pristine In–O bond near the a-Al2O3/bixbyite In2O3(001) interface, 0.6 Å into the bixbyite In2O3 from interface 2, total charge 0, reaction: In-O + H2 → In-H + H-O by r2SCAN (remark: one path at one site in one model; not checked against measurements) => energy of the initial state relative to the neutral site alone and H2 in the gas 0.55 eV, energy of the transition state relative to the neutral site alone and H2 in the gas 1.92 eV